{"compound": "FeSnF4", "space_group": "P-1, #2", "system": "(001)-oriented surface, top layer Sn, then 2 F", "method": "r2SCAN+U", "mean in-plane tensile surface stress [N/m]": -0.3}
{"compound": "LaPdIn4", "space_group": "Cmcm, #63", "system": "(010)-oriented surface, top layer a half-occupied layer of In, then In", "method": "r2SCAN", "mean in-plane tensile surface stress [N/m]": 0.9}
{"compound": "hcp Fe", "space_group": "P63/mmc", "system": "(0001) surface, ending in Fe over Fe", "method": "r2SCAN", "mean in-plane tensile surface stress [N/m]": 0.6}
{"compound": "Ti4C3N", "space_group": "R-3m, #166", "system": "(01-12)-oriented surface, top layer a half-occupied layer of CN, then 2 Ti", "method": "r2SCAN", "mean in-plane tensile surface stress [N/m]": -0.7}
{"compound": "Ta2S", "space_group": "Pbcm", "system": "(100) surface, ending in 2 S over Ta", "method": "r2SCAN", "mean in-plane tensile surface stress [N/m]": 1.3}
{"compound": "C2H12F6N2O6P2U2", "space_group": "P-1, #2", "system": "(-111)-oriented surface, top layer H, then HF", "method": "r2SCAN+rVV10", "mean in-plane tensile surface stress [N/m]": 0.4}
{"compound": "Sr2Cu2HfS5", "space_group": "C2/m, #12", "system": "(20-1)-oriented surface, top layer a half-occupied layer of HfS2, then Cu", "method": "r2SCAN", "mean in-plane tensile surface stress [N/m]": -0.7}
{"compound": "LiGe", "space_group": "I41/a, #88", "system": "(100)-oriented surface, top layer Li, then Ge, Li and Ge", "method": "r2SCAN", "mean in-plane tensile surface stress [N/m]": 1.2}
{"compound": "Tb2Ni2Zn", "space_group": "Immm", "system": "(011) surface, ending in Tb over Ni", "method": "r2SCAN", "mean in-plane tensile surface stress [N/m]": 1.7}
{"compound": "Ag2GeTe3", "space_group": "Cmc21, #36", "system": "(100)-oriented surface, top layer AgTe, then GeTe", "method": "r2SCAN+rVV10", "mean in-plane tensile surface stress [N/m]": -0.2}
{"compound": "manganese monogermanide (MnGe)", "space_group": "P213, #198", "system": "(110)-oriented surface, top layer Ge, then MnGe", "method": "r2SCAN", "mean in-plane tensile surface stress [N/m]": 0.8}
{"compound": "stannite Ag2CdSnSe4", "system": "(102)-oriented surface, top layer Ag2CdSnSe4, then Ag2CdSnSe4", "method": "r2SCAN+rVV10", "mean in-plane tensile surface stress [N/m]": 0.6}
{"compound": "YNiAl4", "space_group": "Cmcm, #63", "system": "(010)-oriented surface, top layer a half-occupied layer of Al, then Al", "method": "r2SCAN", "mean in-plane tensile surface stress [N/m]": 0.4}
{"compound": "HoFe2Ge2", "space_group": "I4/mmm", "system": "(001) surface, ending in half a plane of Ho over Ge", "method": "r2SCAN", "mean in-plane tensile surface stress [N/m]": 1.7}
{"compound": "Zr2Fe3Ge", "space_group": "P63/mmc", "system": "(10-10) surface, ending in half a plane of Ge over 2 Fe", "method": "r2SCAN", "mean in-plane tensile surface stress [N/m]": 1.0}
{"compound": "Pt3Ge", "space_group": "I4/mcm", "system": "(110) surface, ending in half a plane of Pt over Pt", "method": "r2SCAN", "mean in-plane tensile surface stress [N/m]": 1.7}
{"compound": "LaNi", "space_group": "Cmcm, #63", "system": "(001)-oriented surface, top layer LaNi, then LaNi", "method": "r2SCAN", "mean in-plane tensile surface stress [N/m]": 0.8}
{"compound": "Sc2ZrN3", "space_group": "Immm", "system": "(001) surface, ending in half a plane of ZrN over ScN", "method": "r2SCAN", "mean in-plane tensile surface stress [N/m]": 1.6}
{"compound": "CaAl2Ge2", "space_group": "P-3m1, #164", "system": "(10-10)-oriented surface, top layer a half-occupied layer of Ca, then AlGe", "method": "r2SCAN", "mean in-plane tensile surface stress [N/m]": 0.0}
{"compound": "CrB-type yttrium monosilicide", "space_group": "Cmcm, #63", "system": "(110)-oriented surface, top layer Y, then Si", "method": "r2SCAN", "mean in-plane tensile surface stress [N/m]": 1.1}
{"compound": "Zr2Al3", "space_group": "Fdd2, #43", "system": "(100)-oriented surface, top layer ZrAl, then Al", "method": "r2SCAN", "mean in-plane tensile surface stress [N/m]": 1.3}
{"compound": "tricalcium phosphate (Ca3(PO4)2)", "space_group": "R-3m, #166", "system": "(0001)-oriented surface, top layer Ca, then 3 O", "method": "r2SCAN", "mean in-plane tensile surface stress [N/m]": 0.0}
{"compound": "Ir2B3", "space_group": "P63/mmc, #194", "system": "(0001)-oriented surface, top layer a half-occupied layer of B, then Ir", "method": "r2SCAN", "mean in-plane tensile surface stress [N/m]": -2.2}
{"compound": "Chevrel-phase YMo6S8", "space_group": "R-3, #148", "system": "(10-11)-oriented surface, top layer a half-occupied layer of Y, then S", "method": "r2SCAN", "mean in-plane tensile surface stress [N/m]": -2.2}